Computed values

Sn adatom on a free-standing 1H-WS2 monolayer containing a single top-layer S vacancy by rev-vdW-DF2 on r2SCAN+rVV10 geometries (remark: not checked against measurements; assumes that the spin changes freely) → activation energy for passing through the sheet from above, starting from the landing site 8.05 eV, permeation barrier through the sheet from the lower side, relative to the adsorption site where the atom lands 6.20 eV
Mo/1H-WSe2 free-standing monolayer with two adjacent top-face Se monovacancies (one Mo atom) by r2SCAN+rVV10 (remark: not checked against measurements; the top is a crossing of two electronic states; from below, a trap on the path costs more to leave; assumes that the spin changes freely) → activation energy for passing through the sheet from above, starting from the landing site 3.53 eV, permeation barrier through the sheet from the lower side, relative to the adsorption site where the atom lands 0.24 eV
one tin atom on an unsupported 1T-phase TiS2 monolayer with one sulfur vacancy on the upper side by r2SCAN+rVV10 (remark: not checked against measurements) → activation energy for passing through the sheet from above, starting from the landing site 3.28 eV, permeation barrier through the sheet from the lower side, relative to the adsorption site where the atom lands 3.28 eV
one Zr atom on a free-standing trigonal-prismatic (1H) NbS2 monolayer lacking one S atom in the upper face and the S atom directly beneath it by rev-vdW-DF2 (remark: not checked against measurements) → through-sheet diffusion barrier from where the atom lands 1.79 eV
single Rh atom on unsupported monolayer hexagonal BN with one B vacancy at 4% equibiaxial tensile strain by r2SCAN+rVV10 (remark: not checked against measurements; leaving the opening costs more) → through-sheet diffusion barrier from where the atom lands 1.52 eV
isolated Ti atom on suspended defect-free single-layer 2H-MoS2, strained 2% biaxially in tension by HSE06+rVV10 on r2SCAN+rVV10 geometries (remark: not checked against measurements; assumes that the spin changes freely) → through-sheet diffusion barrier from where the atom lands 0.96 eV
one Sb atom on an ideal, vacancy-free GaS ML membrane (freestanding) by rev-vdW-DF2 on r2SCAN+rVV10 geometries (remark: not checked against measurements; assumes that the spin changes freely) → through-sheet diffusion barrier from where the atom lands 2.45 eV
single Cu adatom on suspended single-layer 1H-MoS2 in which one vertical S pair is replaced by O by r2SCAN+rVV10 (remark: not checked against measurements) → through-sheet diffusion barrier from where the atom lands 3.88 eV
one Re atom on free-standing monolayer 1H-TaS2 with one S vacancy in the upper face by r2SCAN+rVV10 on rev-vdW-DF2 geometries (remark: not checked against measurements; noisy, as this method makes the sheet falsely magnetic) → activation energy for passing through the sheet from above, starting from the landing site 2.24 eV, permeation barrier through the sheet from the lower side, relative to the adsorption site where the atom lands 2.43 eV
isolated Sn atom on substrate-free 1T-PtSe2 single layer with a cross-layer Se vacancy pair on nearest-neighbour top and bottom sites by r2SCAN+rVV10 (remark: not checked against measurements; leaving the opening costs more) → through-sheet diffusion barrier from where the atom lands 1.35 eV
one Mo atom on free-standing monolayer h-BN with a single B vacancy whose 3 rim atoms are replaced by O by rev-vdW-DF2 on r2SCAN+rVV10 geometries (remark: not checked against measurements; assumes that the spin changes freely) → through-sheet diffusion barrier from where the atom lands 2.51 eV
one cadmium atom on an unsupported 1T-phase PtSe2 monolayer with one selenium vacancy on the upper side by r2SCAN+rVV10 (remark: not checked against measurements; assumes that the spin changes freely) → activation energy for passing through the sheet from above, starting from the landing site 1.98 eV, permeation barrier through the sheet from the lower side, relative to the adsorption site where the atom lands 0.74 eV
single Ga atom on freestanding pristine monolayer 1T-HfSe2 by HSE06+rVV10 on r2SCAN+rVV10 geometries (remark: not checked against measurements; may not be converged) → through-sheet diffusion barrier from where the atom lands 3.58 eV
single Na atom on unsupported graphene with one V_C point defect by rev-vdW-DF2 on r2SCAN+rVV10 geometries (remark: not checked against measurements) → through-sheet diffusion barrier from where the atom lands 5.75 eV
one Al atom on free-standing pristine monolayer 1T-HfS2 by HSE06+rVV10 on r2SCAN+rVV10 geometries (remark: not checked against measurements; may not be converged) → through-sheet diffusion barrier from where the atom lands 3.57 eV
Hf/1H-MoS2 free-standing monolayer with two adjacent top-face S monovacancies (one Hf atom) by rev-vdW-DF2 on r2SCAN+rVV10 geometries (remark: not checked against measurements; from below, a trap on the path costs more to leave; leaving the opening costs more) → activation energy for passing through the sheet from above, starting from the landing site 3.87 eV, permeation barrier through the sheet from the lower side, relative to the adsorption site where the atom lands 1.10 eV